Task: estimate the DFT-PBEsol result for wurtzite AlN with 8.33% La on the cation sublattice (Al44La4N48 SQS (one configuration), (0001) film strained biaxially by -1%, homogeneous +P to -P or reverse switching through the layered hexagonal structure) (remark: the same calculation in r2SCAN+rVV10 missed its lab check; real films switch at far lower fields).
Answer: intrinsic coercive field from max. dE/dP along the path, forward switching 39.4 MV/cm and homogeneous-switching coercive field from the path's steepest slope, backward 38.4 MV/cm

Task: estimate the DFT (r2SCAN) result for polar orthorhombic (Pca21) Hf0.5Zr0.5O2 with B on 6.25% of the cation sites and compensating vacancies on 1.56% of the O sites (stress-free, one quasi-random Hf15Zr15B2O63 cell, uniform polarization reversal with oxygen crossing the cation planes, through Pbcm) (remark: the same calculation in r2SCAN+rVV10 missed its lab check; real films switch at far lower fields).
Answer: intrinsic coercive field from max. dE/dP along the path, forward switching 32.5 MV/cm and homogeneous-switching coercive field from the path's steepest slope, backward 20.1 MV/cm

Q: What does DFT-PBEsol give for polar orthorhombic (Pca21) Hf0.5Zr0.5O2 with Y on 6.25% of the cation sites and compensating vacancies on 1.56% of the O sites ((111) film at 0% biaxial strain, one quasi-random Hf15Zr15Y2O63 cell, uniform polarization reversal through the tetragonal structure) (remark: the same calculation in r2SCAN+rVV10 missed its lab check; real films switch at far lower fields)?
A: The intrinsic coercive field from max. dE/dP along the path, forward switching is 10.2 MV/cm and the homogeneous-switching coercive field from the path's steepest slope, backward is 8.6 MV/cm.

Q: What does DFT (LDA) give for polar orthorhombic (Pca21) Hf0.5Zr0.5O2 with Ca on 6.25% of the cation sites and W on 6.25% of the cation sites (stress-free, one quasi-random Hf14Zr14Ca2W2O64 cell, uniform polarization reversal through the tetragonal structure) (remark: the same calculation in r2SCAN+rVV10 missed its lab check; real films switch at far lower fields)?
A: The intrinsic coercive field from max. dE/dP along the path, forward switching is 10.6 MV/cm and the homogeneous-switching coercive field from the path's steepest slope, backward is 11.2 MV/cm.

Q: What does DFT-PBEsol give for wurtzite AlN with 16.7% In on the cation sublattice (Al40In8N48 SQS (one configuration), (0001) film strained biaxially by 0%, homogeneous +P to -P or reverse switching through the layered hexagonal structure) (remark: the same calculation in r2SCAN+rVV10 missed its lab check; real films switch at far lower fields)?
A: The intrinsic coercive field from max. dE/dP along the path, forward switching is 37.5 MV/cm and the homogeneous-switching coercive field from the path's steepest slope, backward is 37.4 MV/cm.

Task: estimate the r²SCAN+rVV10 result for ZrO2 (polar orthorhombic, No. 29) doped with In and Ta on 6.25% and 6.25% of the cation sites respectively (stress-free, one Zr28In2Ta2O64 SQS, homogeneous ferroelectric reversal along the tetragonal-mediated path) (remark: this method missed its lab check; real films switch at far lower fields).
Answer: intrinsic coercive field from max. dE/dP along the path, forward switching 10.0 MV/cm and homogeneous-switching coercive field from the path's steepest slope, backward 11.4 MV/cm

Task: estimate the r²SCAN+rVV10 result for polar orthorhombic (Pca21) HfO2 with Al on 3.12% of the cation sites and F on 1.56% of the anion sites (stress-free, one quasi-random Hf31AlO63F cell, uniform polarization reversal through the tetragonal structure) (remark: this method missed its lab check; the tetragonal structure is distorted; real films switch at far lower fields).
Answer: intrinsic coercive field from max. dE/dP along the path, forward switching 20.8 MV/cm and homogeneous-switching coercive field from the path's steepest slope, backward 19.8 MV/cm

Task: estimate the DFT-PBEsol result for polar orthorhombic Hf0.5Zr0.5O2 (space group 29) with a cation-site Ge fraction of 6.25% (stress-free cell, one SQS of composition Hf15Zr15Ge2O64, uniform +P to -P reversal, polar ↔ spacer layers) (remark: the same calculation in r2SCAN+rVV10 missed its lab check; another path to the same state is lower; real films switch at far lower fields).
Answer: intrinsic coercive field from max. dE/dP along the path, forward switching 10.6 MV/cm and homogeneous-switching coercive field from the path's steepest slope, backward 10.9 MV/cm

Task: estimate the r²SCAN+rVV10 result for wurtzite Al0.75Sc0.25N with 4.17% Lu on the cation sublattice (stress-free, single Al34Sc12Lu2N48 special quasirandom structure, collective polarization reversal through the hexagonal-BN-like intermediate) (remark: this method missed its lab check; real films switch at far lower fields).
Answer: intrinsic coercive field from max. dE/dP along the path, forward switching 17.1 MV/cm and homogeneous-switching coercive field from the path's steepest slope, backward 16.2 MV/cm

Q: What does DFT-PBEsol give for ZrO2 (polar orthorhombic, No. 29) doped with Lu and Nb on 12.5% and 12.5% of the cation sites respectively (stress-free, one Zr24Lu4Nb4O64 SQS, homogeneous ferroelectric reversal along the tetragonal-mediated path) (remark: the same calculation in r2SCAN+rVV10 missed its lab check; real films switch at far lower fields)?
A: The intrinsic coercive field from max. dE/dP along the path, forward switching is 8.4 MV/cm and the homogeneous-switching coercive field from the path's steepest slope, backward is 9.4 MV/cm.

Q: What does DFT-PBEsol give for wurtzite AlN with 25% Sc on the cation sublattice (Al36Sc12N48 SQS (one configuration), (0001) film strained biaxially by +2%, homogeneous +P to -P or reverse switching through the layered hexagonal structure) (remark: the same calculation in r2SCAN+rVV10 missed its lab check; real films switch at far lower fields)?
A: The intrinsic coercive field from max. dE/dP along the path, forward switching is 14.4 MV/cm and the homogeneous-switching coercive field from the path's steepest slope, backward is 14.0 MV/cm.

Task: estimate the DFT-PBEsol result for polar orthorhombic (Pca21) HfO2 with Al on 12.5% of the cation sites and compensating vacancies on 3.12% of the O sites, with the dopants filling adjacent cation planes in turn, normal to the polar phase's b axis (stress-free, Hf28Al4O62 cell, uniform polarization reversal through the tetragonal structure) (remark: the same calculation in r2SCAN+rVV10 missed its lab check; the tetragonal structure is distorted; real films switch at far lower fields).
Answer: intrinsic coercive field from max. dE/dP along the path, forward switching 28.3 MV/cm and homogeneous-switching coercive field from the path's steepest slope, backward 14.2 MV/cm

Task: estimate the DFT (LDA) result for polar orthorhombic (Pca21) ZrO2 with Ba on 3.12% of the cation sites and compensating vacancies on 1.56% of the O sites ((111) film at +1% biaxial strain, one quasi-random Zr31BaO63 cell, uniform polarization reversal with the polar and spacer layers swapping roles) (remark: the same calculation in r2SCAN+rVV10 missed its lab check; real films switch at far lower fields).
Answer: intrinsic coercive field from max. dE/dP along the path, forward switching 8.3 MV/cm and homogeneous-switching coercive field from the path's steepest slope, backward 7.3 MV/cm

Task: estimate the DFT-PBEsol result for wurtzite AlN with Lu on 33.3% of the cation sites ((0001) film at +2% biaxial strain, one quasi-random Al32Lu16N48 cell, uniform polarization reversal through the layered hexagonal structure) (remark: the same calculation in r2SCAN+rVV10 missed its lab check; real films switch at far lower fields).
Answer: intrinsic coercive field from max. dE/dP along the path, forward switching 17.3 MV/cm and homogeneous-switching coercive field from the path's steepest slope, backward 17.4 MV/cm

Task: estimate the r²SCAN+rVV10 result for polar orthorhombic (Pca21) ZrO2 with Y on 6.25% of the cation sites and F on 3.12% of the anion sites (stress-free cell, one SQS of composition Zr30Y2O62F2, uniform +P to -P reversal, polar ↔ spacer layers) (remark: this method missed its lab check; real films switch at far lower fields).
Answer: intrinsic coercive field from max. dE/dP along the path, forward switching 10.0 MV/cm and homogeneous-switching coercive field from the path's steepest slope, backward 6.4 MV/cm

Q: What does DFT (LDA) give for polar o-phase (Pca21) Hf0.5Zr0.5O2 containing uncompensated O vacancies at a site concentration of 3.12% (zero stress, single Hf16Zr16O62 SQS, homogeneous polarization switching via Pbcm, O ions crossing the cation planes) (remark: the same calculation in r2SCAN+rVV10 missed its lab check; real films switch at far lower fields)?
A: The intrinsic coercive field from max. dE/dP along the path, forward switching is 14.2 MV/cm and the homogeneous-switching coercive field from the path's steepest slope, backward is 14.1 MV/cm.